DFT results

## amorphous InGaZnO4 (cooled at 270 K/ps), Ga atom (bonded to 4 O; 2.81 Å from the defect) at interstitial H (charge +1; as a hydroxyl; nearest metals Zn at 2.3 Å, Zn at 2.4 Å, Ga at 2.5 Å, Ga at 2.8 Å and In at 3.2 Å)
LAK on r²SCAN geometries results
remark: such values missed their lab check; a learned potential made the glass; the sign means little, as η is near 1
⁷¹Ga quadrupolar coupling constant C_Q: -12.2 MHz